fluorite-type NiSi2 | PBEsol | density of states within about 0.2 eV of the Fermi energy 0.298 states/eV per atom | average Fermi velocity 6.650 10⁵ m/s
Ti3NbSi2Ge2 [Pmmm], +1.5% uniaxial strain along [001], other dimensions held | LDA | density of states within about 0.2 eV of the Fermi energy 0.625 states/eV per atom | ΔE vs. the undeformed cell 2.507 meV per atom | uniaxial stress σ (positive in tension) 3.663 GPa
FeSi [Pm-3m] | PBEsol (remark: doubtful) | density of states within about 0.2 eV of the Fermi energy 0.219 states/eV per atom
Fe2CoPd [P4/mmm], -3.6% uniaxial strain along [001] | SCAN | density of states within about 0.2 eV of the Fermi energy 0.456 states/eV per atom | average Fermi velocity 4.575 10⁵ m/s | spin polarization ratio near the Fermi energy -48.11 % | highest spin moment of any atom 3.070 μB
VTiTa2C4 [C2/m], +2.4% uniaxial strain along [010], other dimensions held | PBE | density of states within about 0.2 eV of the Fermi energy 0.441 states/eV per atom | ΔE vs. the undeformed cell 10.33 meV per atom | uniaxial stress σ (positive in tension) 12.77 GPa
WNbS2Se2 [P-6m2] | PBE | density of states within about 0.2 eV of the Fermi energy 0.472 states/eV per atom
WTiZrSi6 [P2], -1.5% biaxial strain in the (001) plane | r2SCAN | density of states within about 0.2 eV of the Fermi energy 0.228 states/eV per atom | ΔE vs. the undeformed cell 8.977 meV per atom | half-trace of the in-plane stress tensor (compression negative) -6.764 GPa
rock-salt HfC | r2SCAN | density of states within about 0.2 eV of the Fermi energy 0.119 states/eV per atom
SrCeCuO4 [I4mm] | rVV10 (remark: doubtful) | density of states within about 0.2 eV of the Fermi energy 0.568 states/eV per atom
TiBr2 [P-3m1] | PBE+D3(BJ) | density of states within about 0.2 eV of the Fermi energy 0.773 states/eV per atom | average Fermi velocity 2.854 10⁵ m/s | spin polarization ratio near the Fermi energy 18.38 % | highest spin moment of any atom 0.241 μB
Co3LuP2 [P6/mmm] | r2SCAN | density of states within about 0.2 eV of the Fermi energy 0.517 states/eV per atom | highest spin moment of any atom 0.121 μB
Ru2GdGe2 [I4/mmm], -0.5% biaxial strain in the (001) plane | PBEsol | density of states within about 0.2 eV of the Fermi energy 0.597 states/eV per atom | spin polarization ratio near the Fermi energy -7.28 % | highest spin moment of any atom 6.802 μB | ΔE vs. the undeformed cell 0.688 meV per atom | half-trace of the in-plane stress tensor (compression negative) -1.008 GPa